DFT results

Q: What does rev-vdW-DF2 give for the Al-terminated Al3Ta(110) surface with one Al atom at 5.3 Å depth replaced by Mg?
A: The vertical offset of Mg above the highest atoms of the clean substrate is -5.33 Å, the displacement Δr of Mg from its nominal lattice site is 0.01 Å, the shortest Mg–Al distance is 2.72 Å, the shortest Mg–Ta distance is 2.91 Å, the net Bader charge of Mg is 1.45 e and the Δr_max (host atoms) is 0.05 Å.

Task: estimate the rev-vdW-DF2 result for Mg_Co in CoSi(100) (Co/Si-terminated, site depth 4.3 Å).
Answer: vertical offset of Mg above the highest atoms of the clean substrate -4.32 Å, displacement Δr of Mg from its nominal lattice site 0.05 Å, shortest Mg–Si distance 2.48 Å, shortest Mg–Co distance 2.59 Å, net Bader charge of Mg 1.51 e and Δr_max (host atoms) 0.22 Å

Task: estimate the rev-vdW-DF2 result for Mg in place of one Si atom 2.5 Å below the Si-terminated tetragonal MoSi2(112) surface.
Answer: vertical offset of Mg above the highest atoms of the clean substrate -2.47 Å, displacement Δr of Mg from its nominal lattice site 0.08 Å, shortest Mg–Si distance 2.53 Å, shortest Mg–Mo distance 2.65 Å, net Bader charge of Mg 1.48 e and Δr_max (host atoms) 0.24 Å

Q: What does rev-vdW-DF2 give for Mg_Ti in TiSi2(111) (C54 phase, Si-terminated, site depth 1.0 Å) (indexed with a < b < c) (remark: the clean surface is partly reconstructed)?
A: The vertical offset of Mg above the highest atoms of the clean substrate is -0.68 Å, the displacement Δr of Mg from its nominal lattice site is 0.31 Å, the shortest Mg–Si distance is 2.58 Å, the net Bader charge of Mg is 1.49 e and the Δr_max (host atoms) is 0.39 Å.

Q: What does rev-vdW-DF2 give for the Si-terminated tetragonal WSi2(112) surface with one Si atom at 4.4 Å depth replaced by Mg?
A: The vertical offset of Mg above the highest atoms of the clean substrate is -4.35 Å, the displacement Δr of Mg from its nominal lattice site is 0.06 Å, the shortest Mg–Si distance is 2.62 Å, the shortest Mg–W distance is 2.68 Å, the net Bader charge of Mg is 1.48 e and the Δr_max (host atoms) is 0.29 Å.

Q: What does rev-vdW-DF2 give for the Mg_Rh defect 1.2 Å below the Rh(110) surface?
A: The vertical offset of Mg above the highest atoms of the clean substrate is -1.12 Å, the displacement Δr of Mg from its nominal lattice site is 0.08 Å, the shortest Mg–Rh distance is 2.64 Å, the net Bader charge of Mg is 1.51 e and the Δr_max (host atoms) is 0.07 Å.

Q: What does rev-vdW-DF2 give for Mg in place of one Al atom 5.4 Å below the Al-terminated Al3Ti(110) surface?
A: The vertical offset of Mg above the highest atoms of the clean substrate is -5.33 Å, the displacement Δr of Mg from its nominal lattice site is 0.03 Å, the shortest Mg–Al distance is 2.75 Å, the shortest Mg–Ti distance is 2.90 Å, the net Bader charge of Mg is 1.41 e and the Δr_max (host atoms) is 0.07 Å.

Task: estimate the rev-vdW-DF2 result for the Mg_Mo defect 4.4 Å below the Mo(110) surface.
Answer: vertical offset of Mg above the highest atoms of the clean substrate -4.38 Å, displacement Δr of Mg from its nominal lattice site 0.01 Å, shortest Mg–Mo distance 2.77 Å, net Bader charge of Mg 1.47 e and Δr_max (host atoms) 0.05 Å

Q: What does rev-vdW-DF2 give for Mg in place of one Nb atom 0.7 Å below the Si-terminated NbSi2(10-12) surface?
A: The vertical offset of Mg above the highest atoms of the clean substrate is -0.23 Å, the displacement Δr of Mg from its nominal lattice site is 0.57 Å, the shortest Mg–Si distance is 2.73 Å, the shortest Mg–Nb distance is 3.18 Å, the net Bader charge of Mg is 1.41 e and the Δr_max (host atoms) is 0.89 Å.

Q: What does rev-vdW-DF2 give for substitutional Mg at the Pt site 1.0 Å below the Si-terminated PtSi(011) surface (cell edges b₀ < a₀ < c₀, Mg sits off the site in the optimized structure)?
A: The vertical offset of Mg above the highest atoms of the clean substrate is 0.24 Å, the displacement Δr of Mg from its nominal lattice site is 1.41 Å, the shortest Mg–Pt distance is 2.71 Å, the shortest Mg–Si distance is 2.74 Å, the net Bader charge of Mg is 1.41 e and the Δr_max (host atoms) is 0.35 Å.

Task: estimate the rev-vdW-DF2 result for a single Mg-for-Al substitution in the surface plane of RhAl(110) with mixed Al/Rh termination.
Answer: vertical offset of Mg above the highest atoms of the clean substrate 0.27 Å, displacement Δr of Mg from its nominal lattice site 0.27 Å, shortest Mg–Rh distance 2.70 Å, shortest Mg–Al distance 3.01 Å, net Bader charge of Mg 1.42 e and Δr_max (host atoms) 0.08 Å

Task: estimate the rev-vdW-DF2 result for Mg in place of one Cu atom 1.0 Å below the Al-terminated θ-CuAl2(001) surface.
Answer: vertical offset of Mg above the highest atoms of the clean substrate -0.45 Å, displacement Δr of Mg from its nominal lattice site 0.63 Å, shortest Mg–Al distance 2.71 Å, shortest Mg–Cu distance 2.86 Å, net Bader charge of Mg 1.34 e and Δr_max (host atoms) 1.11 Å

Task: estimate the rev-vdW-DF2 result for a single Mg-for-Al substitution in the surface plane of Al3Sc(111) with mixed Al/Sc termination.
Answer: vertical offset of Mg above the highest atoms of the clean substrate 0.26 Å, displacement Δr of Mg from its nominal lattice site 0.26 Å, shortest Mg–Al distance 2.93 Å, shortest Mg–Sc distance 2.99 Å, net Bader charge of Mg 1.15 e and Δr_max (host atoms) 0.08 Å

Task: estimate the rev-vdW-DF2 result for the Mg_Pd defect 3.9 Å below the Pd(100) surface.
Answer: vertical offset of Mg above the highest atoms of the clean substrate -3.87 Å, displacement Δr of Mg from its nominal lattice site 0.01 Å, shortest Mg–Pd distance 2.75 Å, net Bader charge of Mg 1.54 e and Δr_max (host atoms) 0.04 Å

Task: estimate the rev-vdW-DF2 result for substitutional Mg at the Ta site 1.2 Å below the Si-terminated TaSi2(10-12) surface (Mg moves off-site on relaxation).
Answer: vertical offset of Mg above the highest atoms of the clean substrate -0.45 Å, displacement Δr of Mg from its nominal lattice site 0.81 Å, shortest Mg–Si distance 2.77 Å, shortest Mg–Ta distance 3.23 Å, net Bader charge of Mg 1.44 e and Δr_max (host atoms) 0.62 Å

Q: What does rev-vdW-DF2 give for the Mg_Ru defect 3.0 Å below the Ru(10-10) surface?
A: The vertical offset of Mg above the highest atoms of the clean substrate is -3.02 Å, the displacement Δr of Mg from its nominal lattice site is 0.01 Å, the shortest Mg–Ru distance is 2.68 Å, the net Bader charge of Mg is 1.51 e and the Δr_max (host atoms) is 0.06 Å.

Q: What does rev-vdW-DF2 give for substitutional Mg at the Co site 0.7 Å below the Si-terminated CoSi2(111) surface (Mg moves off-site on relaxation)?
A: The vertical offset of Mg above the highest atoms of the clean substrate is 1.28 Å, the displacement Δr of Mg from its nominal lattice site is 1.96 Å, the shortest Mg–Si distance is 2.62 Å, the net Bader charge of Mg is 1.22 e and the Δr_max (host atoms) is 0.13 Å.

Q: What does rev-vdW-DF2 give for Ni2Si(100) (δ phase, Ni termination) with Mg on one top-plane Ni site (lattice parameters b < a < c) (remark: run without spin, though it may be magnetic)?
A: The vertical offset of Mg above the highest atoms of the clean substrate is 0.56 Å, the displacement Δr of Mg from its nominal lattice site is 0.57 Å, the shortest Mg–Si distance is 2.65 Å, the shortest Mg–Ni distance is 2.73 Å, the net Bader charge of Mg is 1.34 e and the Δr_max (host atoms) is 0.27 Å.

Q: What does rev-vdW-DF2 give for Mg in place of one Co atom 2.1 Å below the Al/Co-terminated CoAl(110) surface?
A: The vertical offset of Mg above the highest atoms of the clean substrate is -1.86 Å, the displacement Δr of Mg from its nominal lattice site is 0.28 Å, the shortest Mg–Al distance is 2.58 Å, the shortest Mg–Co distance is 2.59 Å, the net Bader charge of Mg is 1.46 e and the Δr_max (host atoms) is 0.39 Å.